Computed values

Fe$_4$ScY (#216) by DFT-r2SCAN → enthalpy of formation 0.0 eV/atom
Ge$_5$Ni$_3$Sc$_2$ (#72), spin-restricted by DFT-r2SCAN → enthalpy of formation -0.5 eV/atom